Computed values

With r²SCAN+rVV10, we obtain for bis(ethylcyclopentadienyl)ruthenium adsorbed on hydroxylated hexagonal La₂O₃(0001) slab with a surface OH concentration of 10.0 nm⁻² (1.20 nm² cell) (remark: not checked against measurements; the slab has a lower form; the surface has many forms, and lower ones may exist) a molecular E_ads, negative for exothermic adsorption of -1.00 eV.
Calculations on the reaction O-[C3H9Si]* + MoO2Cl2 → O-MoOCl2(O[C3H9Si])* at a full inhibitor layer of (dimethylamino)trimethylsilane (bound by SiMe3(NMe2) + H* → SiC3H9* + C2H7N; 3.3 per nm²), less one molecule per cell, on Si₀.₅Ge₀.₅(100) with OH on each dimer's Si and H on its Ge, on alternate sides of the row (1.22 nm² cell, gas at 10 Pa) with transition-state theory on r²SCAN+rVV10 (remark: not checked against measurements; one random arrangement of the alloy; the product can fall back, so it assumes a further step that takes 1 s; with estimated vibrations) yield a log10(net TOF / s⁻¹) at 250 °C, without competing reactions of -11.4, a log10(net TOF / s⁻¹) at 400 °C, without competing reactions of -12.1 and a log10(net TOF / s⁻¹) at 550 °C, without competing reactions of -12.5.
Calculations on the initial uptake of tris(acetylacetonato)ruthenium with no inhibitor on clean Ru(0001) surface versus an a-Ta₂O₅ surface with 4.7 OH groups per nm² (precursor at 10 Pa) with transition-state theory on r²SCAN+rVV10 (no better than guessing on published processes) (remark: this method missed its lab check on sticking probabilities; first steps on ideal surfaces, not a film's selectivity; one patch of a glass that a learned potential made; the slab has a lower form; this approach missed its lab check on selectivity; uptake on Ru(0001) may be too high) yield a lg of the substrate-to-substrate uptake rate ratio, Ru(0001) divided by Ta₂O₅, T = 150 °C of 0.0, a lg of the substrate-to-substrate uptake rate ratio, Ru(0001) divided by Ta₂O₅, T = 250 °C of 6.9 and a lg of the substrate-to-substrate uptake rate ratio, Ru(0001) divided by Ta₂O₅, T = 350 °C of 7.1.
With rev-vdW-DF2//r²SCAN+rVV10, we obtain for the reaction Mo(cht)(CO)3 → C10H7MoO3* + H* (by C-H scission, on the surface's metal atoms; Mo(cht)(CO)3 = tricarbonyl(cycloheptatriene)molybdenum) at a full inhibitor layer of bis(dimethylamino)dimethylsilane (bound by SiMe2(NMe2)2 → SiC4H12N* + C2H6N*; 1.1 per nm²), less one molecule per cell, on clean TiN(100) surface (1.78 nm² cell) (remark: not checked against measurements) a saddle-point energy relative to the isolated reactants of -0.20 eV, a reaction barrier from the adsorbed state of 1.39 eV, a transition-state energy difference between the inhibited and uninhibited surfaces (inhibited − uninhibited, each at its best site) of -0.04 eV and a reaction energy with the products still adsorbed, referenced to the separated reactants of -0.57 eV.
Calculations on the reaction Hf(NEtMe)4 → Hf(NEtMe)3* + NEtMe* (Hf(NEtMe)4 = tetrakis(ethylmethylamido)hafnium) on Ru(0001)-(1×1)-H with H in fcc sites (1.01 nm² cell) with r²SCAN+rVV10 (remark: crowded by its periodic images) yield a Hf–N separation at the saddle point for the bond that breaks of 3.19 Å and a lower limit on the imaginary-mode wavenumber at the TS of 17 cm-1.
Calculations on tricarbonyl(trimethylenemethane)ruthenium adsorbed on a full inhibitor layer of pyridine (bound by pyridine → pyridine*; 1.9 per nm²), less one molecule per cell, on disordered RuO2 layer on Ru(0001), with 3.8 OH per nm² (a model of ruthenium's native oxide) (1.57 nm² cell) with transition-state theory on optB88-vdW//r²SCAN+rVV10 (remark: not checked against measurements; its electronic state is in doubt; one patch of a glass that a learned potential made; with estimated vibrations) yield an Ea(molecular desorption, 250 °C) in the Arrhenius rate law of 1.18 eV, a log10 k_des (k_des in s⁻¹) for desorption of the intact molecule at 150 °C of 4.1, a log10 k_des (k_des in s⁻¹) for desorption of the intact molecule at 250 °C of 6.8 and a log10 k_des (k_des in s⁻¹) for desorption of the intact molecule at 350 °C of 8.6.
Calculations on the reaction [O]* + Mo(CO)6 → [O]Mo(CO)5* + CO at a full inhibitor layer of acetic acid (bound by AcOH → C2H3O* + O* + ½ H2; 3.9 per nm²) on bare Mo(110) (1.54 nm² cell, gas at 10 Pa) with transition-state theory on optB88-vdW//r²SCAN+rVV10 (remark: not checked against measurements; from a constrained structure, not a true saddle; the top may be a constrained point on the way into the layer; with estimated vibrations) yield a log10(net TOF / s⁻¹) at 150 °C, without competing reactions of -8.5, a log10(net TOF / s⁻¹) at 250 °C, without competing reactions of -7.6 and a log10(net TOF / s⁻¹) at 350 °C, without competing reactions of -6.9.
With transition-state theory on ωB97M-V//r²SCAN+rVV10, we obtain for the reaction N-H* + Ru(tmm)(CO)3 → N-Ru(CO)3(tmm·H)* (Ru(tmm)(CO)3 = tricarbonyl(trimethylenemethane)ruthenium) on Si-H/NH-terminated β-Si₃N₄(0001) (6.0 and 6.0 nm⁻², respectively) (1.50 nm² cell, gas at 10 Pa) (remark: r2SCAN+rVV10 missed its lab check on sticking probabilities; with estimated vibrations) a log10(net TOF / s⁻¹) at 150 °C, without competing reactions of -30.4, a log10(net TOF / s⁻¹) at 250 °C, without competing reactions of -24.9, a log10(net TOF / s⁻¹) at 350 °C, without competing reactions of -21.2 and a log10(net TOF / s⁻¹) at 450 °C, without competing reactions of -18.4.
With ωB97M-V//r²SCAN+rVV10, we obtain for the reaction O-H* + HfCp(OMe)3 → O-Hf(C5H5)(OMe)2* + MeOH (HfCp(OMe)3 = (cyclopentadienyl)trimethoxohafnium) at a full inhibitor layer of butanethiol (bound by BuSH + OH* → C4H9S* + H2O; 3.3 per nm²) on amorphous HfO₂ with 6.7 OH/nm² (1.19 nm² cell) (remark: not checked against measurements; a surface atom is drawn up, over an unknown barrier; one patch of a glass that a learned potential made) a reaction energy with the products still adsorbed, referenced to the separated reactants of 0.02 eV and a reaction energy from the separated reactants to the separated products of 0.75 eV.
With optB88-vdW//r²SCAN+rVV10, we obtain for H2 adsorbed on a full inhibitor layer of bis(dimethylamino)dimethylsilane (bound by SiMe2(NMe2)2 + H* → SiC4H12N* + C2H7N; 2.8 per nm²) on wurtzite CoO(0001) with 5.7 bridging OH per nm² (a model of native cobalt oxide) (1.40 nm² cell) (remark: r2SCAN+rVV10 missed its lab check on layers' densities and losses; this method nearly closes the oxide's gap) a molecular E_ads, negative for exothermic adsorption of -0.08 eV.
Calculations on H2O adsorbed on a full inhibitor layer of butyl(dimethylamino)dimethylsilane (bound by SiMe2(nBu)(NMe2) → SiC8H20N* + ½ H2; 1.3 per nm²) on bare Cu(111) (1.48 nm² cell) with optB88-vdW//r²SCAN+rVV10 (remark: r2SCAN+rVV10 missed its lab check on layers' densities and losses) yield a molecular E_ads, negative for exothermic adsorption of -0.42 eV.
Calculations on the reaction HfCl4 → HfCl3* + Cl* at a full inhibitor layer of butanethiol (bound by BuSH → C4H9S* + ½ H2; 5.3 per nm²) on W(110) with a (2×1) overlayer of 0.5 ML O in threefold hollow sites (1.70 nm² cell) with r²SCAN+rVV10 (remark: not checked against measurements; from a constrained structure, not a true saddle) yield a saddle-point energy relative to the isolated reactants of 4.24 eV and a reaction barrier from the adsorbed state of 4.65 eV.
With HSE06-D3(BJ)//r²SCAN+rVV10, we obtain for the reaction C6H6N* + H* → aniline at a full inhibitor layer of aniline (bound by aniline + OH* → C6H6N* + H2O; 4.9 per nm²) on OH-terminated wurtzite ZnO(0001) with a bridging hydroxyl density of 5.6 nm⁻² (1.44 nm² cell) (remark: r2SCAN+rVV10 missed its lab check on layers' densities and losses; the polar slab has an unscreened field) a largest local barrier along the path, from an on-path minimum of 2.10 eV and a desorption energy of the gaseous by-product of 0.92 eV.
With RPBE//r²SCAN+rVV10, we obtain for the reaction C2H3O2* + H2O → AcOH + OH* at a full inhibitor layer of acetic acid (bound by AcOH → C2H3O2* + ½ H2; 7.2 per nm²) on bare Pt(111) (1.67 nm² cell) (remark: r2SCAN+rVV10 missed its lab check on layers' densities and losses; a higher saddle may lie on the way) a saddle-point energy relative to the isolated reactants of 0.79 eV.
Calculations on (cyclopentadienyl)tris(dimethylamido)hafnium adsorbed on amorphous InGaZnO₄ with 6.9 OH/nm² (1.16 nm² cell) with HSE06-D3(BJ)//r²SCAN+rVV10 (remark: not checked against measurements; one patch of a glass that a learned potential made; the slab has a lower form) yield a molecular E_ads, negative for exothermic adsorption of -2.48 eV.
Calculations on the reaction Si-H* + MoCl5 → Si-Cl* + MoHCl4 at a full inhibitor layer of (dimethylamino)trimethylsilane (bound by SiMe3(NMe2) + H* → SiC3H9* + C2H7N; 3.4 per nm²) on OH- and H-passivated Si(100)-(2×1) with one of each on every dimer and the OH groups lined up on a single side of the row (1.18 nm² cell, gas at 10 Pa) with transition-state theory on HSE06-D3(BJ)//r²SCAN+rVV10 (remark: not checked against measurements; from a constrained structure, not a true saddle; its electronic state is in doubt; the final products' energy is unknown; with estimated vibrations) yield a log10(net TOF / s⁻¹) at 250 °C, without competing reactions of -28.5, a log10(net TOF / s⁻¹) at 400 °C, without competing reactions of -22.3 and a log10(net TOF / s⁻¹) at 550 °C, without competing reactions of -18.2.
With rev-vdW-DF2//r²SCAN+rVV10, we obtain for the reaction Ru(tmm)(CO)3 → Ru(tmm)(CO)2* + CO (Ru(tmm)(CO)3 = tricarbonyl(trimethylenemethane)ruthenium) at a full inhibitor layer of bis(dimethylamino)dimethylsilane (bound by SiMe2(NMe2)2 + H* → SiC4H12N* + C2H7N; 0.7 per nm²) on methylated amorphous SiO₂ as a model for SiOCH, with 2.8 Si–CH₃ nm⁻² and 1.4 OH nm⁻² (1.45 nm² cell) (remark: not checked against measurements; a spectator ligand has slipped on or left its metal; from a constrained structure, not a true saddle; one patch of a glass that a learned potential made; the constraint may raise the top; the slab may have a lower form; the true top may be higher) a saddle-point energy relative to the isolated reactants of 2.04 eV and a transition-state energy difference between the inhibited and uninhibited surfaces (inhibited − uninhibited, each at its best site) of 0.83 eV.
With transition-state theory on HSE06-D3(BJ)//r²SCAN+rVV10, we obtain for H2 adsorbed on amorphous Ta₂O₅ with 4.7 OH per nm² after the reaction O-H* + MoCp2H2 → O-MoH(C₅H₅)₂* + H₂ (1.27 nm² cell) (remark: not checked against measurements; one patch of a glass that a learned potential made; the precursor's own reaction is doubtful; the slab has a lower form) a log10 k_des (k_des in s⁻¹) for desorption of the intact molecule at 150 °C of 12.7, a log10 k_des (k_des in s⁻¹) for desorption of the intact molecule at 250 °C of 12.7, a log10 k_des (k_des in s⁻¹) for desorption of the intact molecule at 350 °C of 12.7 and a log10 k_des (k_des in s⁻¹) for desorption of the intact molecule at 450 °C of 12.7.
With transition-state theory on optB88-vdW//r²SCAN+rVV10, we obtain for tetrakis(dimethylamido)hafnium adsorbed on a full inhibitor layer of pyridine (bound by pyridine → C5H4N* + H*; 2.0 per nm²) on a-MoO₃ with 4.1 OH/nm² (Mo native oxide model) (1.46 nm² cell, gas at 10 Pa) (remark: not checked against measurements; one patch of a glass that a learned potential made; with estimated vibrations) a log₁₀ of the equilibrium fractional surface coverage of the undissociated molecule at 250 °C, reactions excluded of -3.4.
Calculations on the reaction C5H14NSi* → CH2* + C4H12NSi* at a full inhibitor layer of (dimethylamino)trimethylsilane (bound by SiMe3(NMe2) → SiC5H14N* + ½ H2; 0.9 per nm²) on bare (010) surface plane of NiSi (Pnma indexing, shortest cell edge along b) (1.13 nm² cell) with rev-vdW-DF2//r²SCAN+rVV10 (remark: r2SCAN+rVV10 missed its lab check on layers' densities and losses; the products may lie far above their lowest places; the slab has a lower form) yield a ΔEr (products adsorbed on the surface) of 0.98 eV.
With rev-vdW-DF2//r²SCAN+rVV10, we obtain for the reaction Si3H8 → Si2H5* + SiH3* on clean Ge(100)-p(2×2) with buckled dimers (1.28 nm² cell) (remark: not checked against measurements) a reaction energy with the products still adsorbed, referenced to the separated reactants of -1.79 eV.
With r²SCAN+rVV10, we obtain for MoCl5 adsorbed on a full inhibitor layer of (dimethylamino)dimethyl(3,3,3-trifluoropropyl)silane (bound by SiMe2(C2H4CF3)(NMe2) + H* → SiC5H10F3* + C2H7N; 1.8 per nm²) on amorphous Al₂O₃ with 7.2 OH/nm² (1.11 nm² cell) (remark: not checked against measurements; one patch of a glass that a learned potential made; the slab has a lower form) a molecular E_ads, negative for exothermic adsorption of -0.85 eV.
With rev-vdW-DF2//r²SCAN+rVV10, we obtain for the reaction MoCl5 → MoCl4* + Cl* at a full inhibitor layer of trimethoxy(propyl)silane (bound by Si(nPr)(OMe)3 → SiC6H15O3* + ½ H2; 1.4 per nm²), less one molecule per cell, on clean Co(0001) (1.47 nm² cell) (remark: not checked against measurements; its electronic state is in doubt; other bonds change too) a reaction energy with the products still adsorbed, referenced to the separated reactants of -4.82 eV.